First-principles data

With HSE06-D3//r²SCAN+rVV10, we obtain for MoCl<sub>5</sub> on dehydrated amorphous SiO<sub>2</sub> with strained, exposed Si and 1.4 free OH/nm² (intact molecule, surface coverage 0.69 nm^-2) (remark: the same calculation in r2SCAN+rVV10 missed its lab check; one small patch, and a learned potential made the glass; the surface is metastable, as it has a lower form; at best metastable, as a reacted form is lower in r2SCAN+rVV10) an adsorbate binding energy E<sub>b</sub> (more negative = stronger binding) of -1.08 eV.
With r²SCAN+rVV10, we obtain for Si(100)-(2×1) with one NH<sub>2</sub> and one H on each dimer (NH<sub>2</sub> all on the same side of the row) and adsorbed TaCl<sub>5</sub> (intact molecule, surface coverage 0.85 nm^-2) (remark: not checked against measurements) an adsorbate binding energy E<sub>b</sub> (more negative = stronger binding) of -1.62 eV.
With RPBE-D3//r²SCAN+rVV10, we obtain for adsorption structure of WF<sub>6</sub> on bare, non-hydroxylated m-HfO<sub>2</sub>(-111) (intact molecule, surface coverage 0.76 nm^-2) (remark: not checked against measurements; at best metastable, as a reacted form is lower in r2SCAN+rVV10) an adsorbate binding energy E<sub>b</sub> (more negative = stronger binding) of -1.71 eV.